Computed values

Crystal; System; Theory; Remark; Result
clean (0001) surface of ruthenium; dicobalt hexacarbonyl tert-butylacetylene adsorbed, 1.01 nm² cell; transition-state theory on optB88-vdW//r2SCAN+rVV10; "not checked against measurements; the adsorbed molecule has a nearly broken bond"; "Arrhenius activation energy of molecular desorption (250 °C) 5.92 eV; log10 of the rate constant of molecular desorption in s⁻¹ (150 °C) -47.4; log10 of the rate constant of molecular desorption in s⁻¹ (250 °C) -33.9; log10 of the rate constant of molecular desorption in s⁻¹ (350 °C) -24.8; log10 of the rate constant of molecular desorption in s⁻¹ (450 °C) -18.2"
a-HfO2 with an OH site density of 6.7 sites/nm²; 1,2,4-triazole adsorbed, 1.19 nm² cell; transition-state theory on ωB97M-V//r2SCAN+rVV10; "not checked against measurements; one patch of a glass that a learned potential made"; "Arrhenius activation energy of molecular desorption (250 °C) 1.48 eV; log10 of the rate constant of molecular desorption in s⁻¹ (150 °C) -0.3; log10 of the rate constant of molecular desorption in s⁻¹ (250 °C) 3.1; log10 of the rate constant of molecular desorption in s⁻¹ (350 °C) 5.3; log10 of the rate constant of molecular desorption in s⁻¹ (450 °C) 7.0"
a-SiO2 with an OH site density of 4.1 sites/nm²; "(cyclopentadienyl)tris(dimethylamido)hafnium adsorbed on a full inhibitor layer of butyl(dimethylamino)dimethylsilane (bound by SiMe2(nBu)(NMe2) + H* → SiC6H15* + C2H7N; 2.1 per nm²), less one molecule per cell,, 1.45 nm² cell"; transition-state theory on rev-vdW-DF2//r2SCAN+rVV10; "not checked against measurements; one patch of a glass that a learned potential made; the slab has a lower form; with estimated vibrations"; "Arrhenius activation energy of molecular desorption (250 °C) 0.84 eV; log10 of the rate constant of molecular desorption in s⁻¹ (150 °C) 9.1; log10 of the rate constant of molecular desorption in s⁻¹ (250 °C) 11.0; log10 of the rate constant of molecular desorption in s⁻¹ (350 °C) 12.3"
model native oxide of Cu: Cu2O(100), bridging OH coverage 5.6 per nm²; HfCl4 adsorbed, 1.43 nm² cell; transition-state theory on HSE06-D3(BJ)//r2SCAN+rVV10; not checked against measurements; "Arrhenius activation energy of molecular desorption (250 °C) 1.81 eV; log10 of the rate constant of molecular desorption in s⁻¹ (150 °C) -4.5; log10 of the rate constant of molecular desorption in s⁻¹ (250 °C) -0.3; log10 of the rate constant of molecular desorption in s⁻¹ (350 °C) 2.5; log10 of the rate constant of molecular desorption in s⁻¹ (450 °C) 4.5"
a-Si3N4 with 4.3 NH2/nm² and 4.3 NH/nm²; thiophene adsorbed, 1.16 nm² cell; transition-state theory on rev-vdW-DF2//r2SCAN+rVV10; "not checked against measurements; one patch of a glass that a learned potential made; the slab has a lower form"; "Arrhenius activation energy of molecular desorption (250 °C) 0.38 eV; log10 of the rate constant of molecular desorption in s⁻¹ (150 °C) 11.2; log10 of the rate constant of molecular desorption in s⁻¹ (250 °C) 12.0; log10 of the rate constant of molecular desorption in s⁻¹ (350 °C) 12.6; log10 of the rate constant of molecular desorption in s⁻¹ (450 °C) 13.0"
clean (110) surface of tungsten; "MoF6 adsorbed on a full inhibitor layer of aniline (bound by aniline → C6H6N* + ½ H2; 2.0 per nm²), 1.48 nm² cell"; transition-state theory on rev-vdW-DF2//r2SCAN+rVV10; "not checked against measurements; with estimated vibrations"; "Arrhenius activation energy of molecular desorption (400 °C) 3.53 eV; log10 of the rate constant of molecular desorption in s⁻¹ (250 °C) -17.5; log10 of the rate constant of molecular desorption in s⁻¹ (400 °C) -9.9; log10 of the rate constant of molecular desorption in s⁻¹ (550 °C) -5.1"
clean C54-TiSi2(001); tetraisopropoxohafnium adsorbed, 1.57 nm² cell; transition-state theory on r2SCAN+rVV10; "not checked against measurements; includes a rearrangement of the surface; the slab has a lower form"; "Arrhenius activation energy of molecular desorption (250 °C) 4.12 eV; log10 of the prefactor of molecular desorption in s⁻¹ (250 °C) 23.2; log10 of the rate constant of molecular desorption in s⁻¹ (150 °C) -25.9; log10 of the rate constant of molecular desorption in s⁻¹ (250 °C) -16.5; log10 of the rate constant of molecular desorption in s⁻¹ (350 °C) -10.1; log10 of the rate constant of molecular desorption in s⁻¹ (450 °C) -5.5"
clean (110) surface of copper; "tetrakis(dimethylamido)hafnium adsorbed on a full inhibitor layer of butanethiol (bound by BuSH → C4H9S* + ½ H2; 5.6 per nm²), less one molecule per cell,, 1.08 nm² cell"; transition-state theory on optB88-vdW//r2SCAN+rVV10; "not checked against measurements; with estimated vibrations"; "Arrhenius activation energy of molecular desorption (250 °C) 0.91 eV; log10 of the rate constant of molecular desorption in s⁻¹ (150 °C) 8.2; log10 of the rate constant of molecular desorption in s⁻¹ (250 °C) 10.3; log10 of the rate constant of molecular desorption in s⁻¹ (350 °C) 11.7"
a-TiO2 with an OH site density of 4.1 sites/nm²; butylphosphonic acid adsorbed, 1.46 nm² cell; transition-state theory on r2SCAN+rVV10; "not checked against measurements; one patch of a glass that a learned potential made"; "Arrhenius activation energy of molecular desorption (250 °C) 2.12 eV; log10 of the prefactor of molecular desorption in s⁻¹ (250 °C) 21.1; log10 of the rate constant of molecular desorption in s⁻¹ (150 °C) -4.1; log10 of the rate constant of molecular desorption in s⁻¹ (250 °C) 0.7; log10 of the rate constant of molecular desorption in s⁻¹ (350 °C) 4.0; log10 of the rate constant of molecular desorption in s⁻¹ (450 °C) 6.3"
clean (0001) surface of cobalt; MoO2Br2 adsorbed, 0.84 nm² cell; transition-state theory on rev-vdW-DF2//r2SCAN+rVV10; "this method missed its lab check on desorption; the adsorbed molecule has a nearly broken bond"; "Arrhenius activation energy of molecular desorption (250 °C) 2.48 eV; log10 of the rate constant of molecular desorption in s⁻¹ (150 °C) -12.2; log10 of the rate constant of molecular desorption in s⁻¹ (250 °C) -6.5; log10 of the rate constant of molecular desorption in s⁻¹ (350 °C) -2.7; log10 of the rate constant of molecular desorption in s⁻¹ (450 °C) 0.1"
clean (110) surface of molybdenum; 1-octanethiol adsorbed, 1.54 nm² cell; transition-state theory on optB88-vdW//r2SCAN+rVV10; not checked against measurements; "Arrhenius activation energy of molecular desorption (250 °C) 2.31 eV; log10 of the rate constant of molecular desorption in s⁻¹ (150 °C) -7.7; log10 of the rate constant of molecular desorption in s⁻¹ (250 °C) -2.4; log10 of the rate constant of molecular desorption in s⁻¹ (350 °C) 1.1; log10 of the rate constant of molecular desorption in s⁻¹ (450 °C) 3.7"
F-terminated TiN(111) (a full F monolayer on the sites of the next N layer); HfCl4 adsorbed, 0.93 nm² cell; transition-state theory on optB88-vdW//r2SCAN+rVV10; not checked against measurements; "Arrhenius activation energy of molecular desorption (250 °C) 0.41 eV; log10 of the rate constant of molecular desorption in s⁻¹ (150 °C) 11.3; log10 of the rate constant of molecular desorption in s⁻¹ (250 °C) 12.2; log10 of the rate constant of molecular desorption in s⁻¹ (350 °C) 12.8"
bare Pt(111); "HfCl4 adsorbed on a full inhibitor layer of acetic acid (bound by AcOH → C2H3O2* + ½ H2; 7.2 per nm²), less one molecule per cell,, 1.67 nm² cell"; transition-state theory on rev-vdW-DF2//r2SCAN+rVV10; "not checked against measurements; with estimated vibrations"; "Arrhenius activation energy of molecular desorption (250 °C) 0.69 eV; log10 of the rate constant of molecular desorption in s⁻¹ (150 °C) 8.9; log10 of the rate constant of molecular desorption in s⁻¹ (250 °C) 10.5; log10 of the rate constant of molecular desorption in s⁻¹ (350 °C) 11.6"
H-terminated Si(100)-(2×1), one H per surface dimer atom; "MoCl5 adsorbed on a full inhibitor layer of butylphosphonic acid (bound by BuPO3H2 + H* → PC4H10O3* + H2; 5.1 per nm²), less one molecule per cell,, 1.18 nm² cell"; transition-state theory on optB88-vdW//r2SCAN+rVV10; "not checked against measurements; with estimated vibrations"; "Arrhenius activation energy of molecular desorption (400 °C) 0.74 eV; log10 of the rate constant of molecular desorption in s⁻¹ (250 °C) 9.4; log10 of the rate constant of molecular desorption in s⁻¹ (400 °C) 11.0; log10 of the rate constant of molecular desorption in s⁻¹ (550 °C) 12.0"
amorphous Al2O3 slab terminated by 7.2 F per nm²; HfCl4 adsorbed, 1.11 nm² cell; transition-state theory on ωB97M-V//r2SCAN+rVV10; "not checked against measurements; includes a rearrangement of the surface; one patch of a glass that a learned potential made; the slab has a lower form"; "Arrhenius activation energy of molecular desorption (250 °C) 1.63 eV; log10 of the rate constant of molecular desorption in s⁻¹ (150 °C) -1.5; log10 of the rate constant of molecular desorption in s⁻¹ (250 °C) 2.2; log10 of the rate constant of molecular desorption in s⁻¹ (350 °C) 4.7; log10 of the rate constant of molecular desorption in s⁻¹ (450 °C) 6.5"
hydroxylated monoclinic ZrO2 (-111) surface with a bridging OH density of 4.5 nm⁻²; bis(dimethylamino)dimethylsilane adsorbed, 1.33 nm² cell; transition-state theory on r2SCAN+rVV10; "not checked against measurements; includes a rearrangement of the surface"; "Arrhenius activation energy of molecular desorption (250 °C) 1.43 eV; log10 of the prefactor of molecular desorption in s⁻¹ (250 °C) 21.0; log10 of the rate constant of molecular desorption in s⁻¹ (150 °C) 3.9; log10 of the rate constant of molecular desorption in s⁻¹ (250 °C) 7.2; log10 of the rate constant of molecular desorption in s⁻¹ (350 °C) 9.4; log10 of the rate constant of molecular desorption in s⁻¹ (450 °C) 11.0"
La2O3(0001) (hexagonal, hydroxylated, 10.0 OH/nm²); (dimethylamino)trimethylsilane adsorbed, 1.20 nm² cell; transition-state theory on optB88-vdW//r2SCAN+rVV10; "not checked against measurements; the slab has a lower form; the surface has many forms, and lower ones may exist"; "Arrhenius activation energy of molecular desorption (250 °C) 0.77 eV; log10 of the rate constant of molecular desorption in s⁻¹ (150 °C) 8.8; log10 of the rate constant of molecular desorption in s⁻¹ (250 °C) 10.6; log10 of the rate constant of molecular desorption in s⁻¹ (350 °C) 11.7; log10 of the rate constant of molecular desorption in s⁻¹ (450 °C) 12.6"